Calculated properties

Sc₂ZrGa₄ [I4/mmm, tetragonal]; r²SCAN; imaginary part of the interband dielectric function at 3 eV: 15; imaginary part of the interband dielectric function at 5 eV: 12